reduced-density amorphous InGaZnO4 (ρ = 4.75 g cm⁻³), O atom (bonded to 2 Ga; to 3 Ga without the defect; 2.38 Å from the defect) at an O vacancy (charge 0; the missing O was bonded to 1 In and 2 Ga; nearest metals In at 1.6 Å, Ga at 1.6 Å, Ga at 2.5 Å, Ga at 3.3 Å and Ga at 3.6 Å) by HSE06 on r2SCAN geometries (remark: such values missed their lab check; a learned potential made the glass; includes a lasting rearrangement of the glass) → C_Q (e²qQ/h) of ¹⁷O 4.98 MHz
NdLuO3 (hexagonal, 4H polytype), SG P1, stress = 0 by r2SCAN+rVV10 (remark: not checked against measurements; the 4H hexagonal cell is probably only metastable; the 4H hexagonal cell is partly reconstructed; the 4H hexagonal cell's phonons weren't tested) → avg. bond distance for Nd 2.369 Å, ECoN(Nd) 5.5, avg. bond distance for Lu 2.198 Å, ECoN(Lu) 5.6
scission of surface-bound Rh(C2H5)F3 into surface-bound RhF3 and C2H5 on the Al/Rh termination of RhAl(110) by optB88-vdW//rev-vdW-DF2 (remark: the same calculation in rev-vdW-DF2 missed its lab check; the top lies below the separated reactants or products) → forward activation barrier from the adsorbed reactant 1.25 eV
Hf0.5Zr0.5O2 with the monoclinic P21/c structure and 6.25% cationic substitution by Ge, epitaxial constraint: polar phase (111), biaxial strain +1%, orientation of lowest energy for this phase, 1 SQS, Hf15Zr15Ge2O64 by r2SCAN+rVV10 (remark: not checked against measurements; the monoclinic phase is strongly distorted) → εr^S (static, mean) 32.9, low-frequency clamped dielectric constant normal to the film, long axis at about 55° and twofold axis at about 55° to the normal, normal within its acute angle 24.3, mean optical dielectric constant 4.70, smallest eigenvalue of the static εr tensor at zero strain change 17.5, middle principal static relative permittivity at fixed strain 27.4, greatest principal value of the static relative permittivity tensor at zero strain change 53.9
the gas-phase dissociative electron attachment e⁻ + ZnMe(dmp) → Zn(dmp) + CH3⁻, dmp: 3-dimethylaminopropyl by ωB97M-V//ωB97X-D3(BJ) (remark: not checked against measurements) → thermodynamic energy threshold E_thr at 0 K 3.17 eV
elementary step CHCH(C)O* + * → CHCHO* + C* on Mo(111) by optB88-vdW//rev-vdW-DF2 (remark: not checked against measurements) → reaction energy with each species adsorbed separately 0.10 eV
Si(CH2)(CH3)3 + H2O abstraction channel of the gas-phase Si(CH3)4 + OH reaction by r2SCAN-D4//ωB97X-D3(BJ) (remark: the same calculation in ωB97M-V missed its lab check on activation energies) → activation enthalpy ΔH‡ at 298 K for the doublet pathway from isolated reactants -25.8 kJ mol⁻¹
single Mo adatom on Co(0001) with 0.25 ML Zr substituted into the top layer by RPBE (remark: functionals disagree on its spin; the added element's arrangement is assumed) → energy change on exchange with a top-layer atom 0.052 eV
SiO2/Si0.5Ge0.5(001) strained to Si, O atom (bonded to 2 Si at 1.61 to 1.63 Å with an angle of 167°; 1.6 Å from the defect's centre; 0.4 Å into the amorphous SiO2 from the interface) at a Si dangling bond (backed by one Ge, one O and one Si) (charge 0; spin moment 1 μB; 0.7 Å into the Si0.5Ge0.5 from the interface) in a stack by HSE (remark: one small model of the interface; the alloy is an ordered stand-in) → ground-state IAO charge of O -0.90 e
Mo/N-terminated β-Mo2N(001) with adsorbed HCHO by rev-vdW-DF2 → ΔE_ZPE,ads 0.04 eV, net adsorbate charge (Bader partitioning of the electron density) -0.93 e, ΔWF on adsorption, 1.08 nm² per adsorbate -0.03 eV, highest harmonic wavenumber of the adsorbate 2820 cm^-1
first transition state in the aqueous oxidation of the Si-Si bond of Si(SiH3)2F-SiH3 (a cluster model of silicon) by H2O2, 3 further explicit waters, etchant at 1 mol/L, multistep oxidation; at this point: Si-O forms and H transfer by ωB97M-V/SMD//B3LYP-D4 → WBI of the Si–Si bond to the leaving group 0.94, IAO partial charge of the central Si 0.57 e, leaving Si atom charge (IAO) 0.36 e, Wiberg index of the developing Si···O bond 0.34
amorphous In-Ga-Zn oxide (In:Ga:Zn = 1:4:1), Zn atom (with a share of the trapped electrons; neighbours O at 1.99, 2.05, 2.15 and 2.20 Å; nearest metal Ga at 2.40 Å; 3.17 Å from the defect) at an O vacancy holding one H (charge -1; as H on metal; the missing O was bonded to 3 Ga; nearest metals Ga at 1.8 Å, Ga at 2.2 Å, Ga at 2.4 Å, Ga at 2.8 Å and Zn at 3.2 Å) by LAK on r2SCAN geometries (remark: such values missed their lab check; a learned potential made the glass; it may ionize in a larger cell; metals trap two of the electrons, and in HSE06 such forms are almost never as stable as charge +1) → C_Q(⁶⁷Zn) 12.5 MHz, quadrupole asymmetry parameter η 0.40